1. α-quartz SiO2 (P3221), B on Si's site next to interstitial H, charge +1, spin 1/2, about C1 symmetry, nucleus: O with 1 B at 1.48 Å and 1 Si at 1.71 Å, with the most spin: r2SCAN on HSE06 geometries (remark: HSE06, which gave the structure, may spread the hole too far; in a test radical the isotropic part was over 25% off the all-electron value) isotropic ¹⁷O hyperfine coupling a -64.2 MHz, axial ¹⁷O hyperfine coupling b (A∥ = a + 2b) -81.2 MHz
2. monoclinic HfO2 (P21/c), interstitial H next to interstitial N, charge -1, spin 1/2, about C1 symmetry, nucleus: O with 1 N at 2.06 Å, 3 Hf at 2.09 to 2.15 Å and 1 H at 2.26 Å, 2.06 Å from the atom with the most spin: HSE06 (remark: this charge is never the stable one) isotropic ¹⁷O hyperfine coupling a -57.9 MHz, axial ¹⁷O hyperfine coupling b (A∥ = a + 2b) -58.2 MHz, quadrupole coupling eQVzz/h of ¹⁷O -3.02 MHz, field-gradient asymmetry η 0.44, net spin on the atom (in its Voronoi cell) 0.335 electrons, net s spin on the atom (in its PAW sphere) 0.009 electrons